Computed values

* non-crystalline Ga2O3, Ga atom (bonded to 4 O; 3.34 Å from the defect) at interstitial H (charge -1; as H on metal; nearest metals Ga at 1.7 Å, Ga at 1.9 Å, Ga at 2.8 Å, Ga at 3.2 Å and Ga at 3.3 Å): HSE06 on r2SCAN geometries (remark: such values missed their lab check; a learned potential made the glass; usually not the lowest form at this charge) ⁷¹Ga quadrupolar coupling constant C_Q -21.4 MHz
* amorphous indium-gallium oxide (1:1 In:Ga), Ga atom (bonded to 5 O at 1.84 to 2.04 Å), defect-free, quenched sample 7: HSE06 on r2SCAN geometries (remark: such values missed their lab check; a learned potential made the glass) ⁷¹Ga quadrupolar coupling constant C_Q 7.7 MHz